Calculated properties

| Compound | Symmetry | System | Theory | Atomic volume [Å^3/atom] |
|---|---|---|---|---|
| NiCo₃Si₈ | Pm-3m, No. 221 | +3% biaxial strain in the (110) plane | PBEsol | 13.0 |